Crystal & Symmetry & Case & Functional & Remark & Result \\
\hline
InScAl$_{2}$N$_{4}$ & P3m1 & +1% biaxial strain in the (10-10) plane & HSE06 & - & calculated minimum direct band gap 2.557 eV \\
EuPd$_{2}$Ge$_{2}$ & P4/nmm & - & PET-OMat-S (machine-learned potential) & without LO-TO splitting & highest optical phonon frequency at Γ 214 cm-1 \\
Mo$_{6}$PbSe$_{4}$S$_{4}$ & P$\bar{1}$ & - & GFN1-xTB (tight binding) & - & VRH shear modulus G 27.46 GPa; polycrystalline Young's modulus (Hill) 72.30 GPa \\
ordered Zr$_{0.5}$Ti$_{0.5}$Si & Pmmn & - & PET-OMat-S (machine-learned potential) & - & formation energy -0.56 eV/atom \\
HfTa3Si4 & Pmm2 & - & PET-OMat-S (machine-learned potential) & - & VRH shear modulus G 56.54 GPa; polycrystalline Young's modulus (Hill) 151.6 GPa \\
CsTlFBr & P4mm & - & r²SCAN & doubtful & hole effective mass (harmonic mean over directions) 0.641 m₀ \\
Mg$_{3}$Zn$_{2}$Cd$_{3}$S$_{8}$ & Pm & - & LDA & - & mean atomic volume 21.6 A^3/atom \\
CdZnNCl & P3m1 & - & PET-OMat-S+D3(BJ) (machine-learned potential) & - & lowest zone-center optical phonon frequency (negative if imaginary) 30.54 cm-1 \\
ordered Ga$_{0.5}$Al$_{0.5}$N & Pmc2$_{1}$ & - & PBEsol & - & calculated band gap 2.98 eV \\
ordered Al$_{0.75}$In$_{0.25}$N & Pm$\bar{3}$m & - & PBE & - & calculated minimum direct band gap 3.069 eV \\
In$_{2}$GaAl$_{3}$N$_{6}$ & Cm & -0.8% uniaxial strain along [010] & PBEsol & - & cell parameter a 11.94 Å; b lattice parameter 3.223 Å; c-axis length 7.818 Å; calculated density 5.301 g/cm^3; average nearest-neighbor distance 1.938 Å; shortest In–neighbor distance in the first coordination shell 2.084 Å \\
Y$_{2}$GaInN$_{4}$ & I$\bar{4}$m2 & - & PBE & without LO-TO splitting & highest optical phonon frequency at Γ 574 cm-1 \\